DFT results

compound, symmetry, case, functional, remark, result
Ta2C, "P-3m1, no. 164", "interstitial Cl atom (Cl_i), Cl at its most stable position, relative to Cl2 gas", PBEsol on rescaled r2SCAN geometries, "not checked against measurements; the lowest interstitial has a host atom off its site, which may take a high barrier to reach; in the undisturbed crystal it would dissolve less, bind to vacancies more strongly and perhaps move faster", solution energy without ZPE correction 3.64 eV; solution energy E_sol with r²SCAN ZPE 3.70 eV
an O vacancy with added N near the interface of SiO2 on the polar faces of 4H-SiC, -, "0.7 Å into the amorphous SiO2 from interface 2, the C face, (000-1), of 4H-SiC against SiO2", HISS, one site in one model; not checked against measurements, "nitrogen binding energy (positive when bound, relative to the free atom) for a charge-conserving reaction at q = +1 5.50 eV; nitrogen binding energy (positive when bound, relative to the free atom) for a charge-conserving reaction at q = 0 4.36 eV; nitrogen binding energy (positive when bound, relative to the free atom) for a charge-conserving reaction at q = -1 6.36 eV; nitrogen binding energy referenced to the isolated atom (ε_F = E_VBM of 4H-SiC, positive if favorable) 5.23 eV; binding energy relative to an isolated N atom with the Fermi level at midgap of 4H-SiC (positive = bound) 4.36 eV; N binding energy E_b (free-atom reference, positive if bound, E_F at the 4H-SiC CBM) 5.61 eV"